Calculated properties

GdAgHg4Cd6Te6Se6 [P1]; r2SCAN+rVV10 (remark: the magnetic order is undecided); net magnetization 0.3 μB/atom
Sc6RuTe2 [P-62m]; DFT (LDA); net magnetization 0.0 μB/atom
CaNi(CO3)2 [R-3]; r2SCAN+U+rVV10 (remark: the magnetic order is undecided); net magnetization 0.2 μB/atom
Sr2BiRhO5 [Pnma]; r2SCAN+rVV10; net magnetization 0.0 μB/atom
TaWTcC2N [Pmm2]; DFT (r2SCAN); net magnetization 0.0 μB/atom
Ti8N5 [P-4m2]; DFT (r2SCAN); net magnetization 0.0 μB/atom
Pb3Ti2W2O13 [Fmm2]; r2SCAN+rVV10; net magnetization 0.0 μB/atom
Bi4Nb10TcTeO36 [P1]; DFT (r2SCAN) (remark: the magnetic order is undecided); net magnetization 0.1 μB/atom
VO2(IO3) [P2]; r2SCAN+D4; net magnetization 0.0 μB/atom
CrZr2VN4 [Imma]; DFT (r2SCAN); net magnetization 0.3 μB/atom
Ca16Si7PoO32 [Pm]; PBE0; net magnetization 0.0 μB/atom
MgCd2MnTe4 [I-4]; DFT (r2SCAN); net magnetization 0.0 μB/atom
LiGaSn2O6 [Pnn2]; r2SCAN+rVV10; net magnetization 0.0 μB/atom
TiNi6Pt4ZnAl8 [P4/mmm]; DFT (r2SCAN); net magnetization 0.0 μB/atom
CuCd3 [P63/mmc]; r2SCAN+rVV10; net magnetization 0.0 μB/atom
Li6Ba8Zn2NF23 [I4/mmm]; DFT (r2SCAN); net magnetization 0.0 μB/atom
HfGe2 [P6222]; r2SCAN+rVV10; net magnetization 0.0 μB/atom
ScInO3 [Ibca]; DFT (r2SCAN); net magnetization 0.0 μB/atom
MnAs2O6 [P63/mcm]; r2SCAN+U; net magnetization 0.0 μB/atom
RbTlTi2O5 [C2/m]; DFT (r2SCAN); net magnetization 0.0 μB/atom
SrLa4NiS4 [Cmcm]; DFT-PBEsol; net magnetization 0.0 μB/atom
LaMgNF2 [P4/mmm]; DFT (r2SCAN); net magnetization 0.0 μB/atom
marcasite-type RuSb2 [Pnnm]; DFT (r2SCAN); net magnetization 0.0 μB/atom
SrCa2GeI2 [C2]; r2SCAN+rVV10; net magnetization 0.0 μB/atom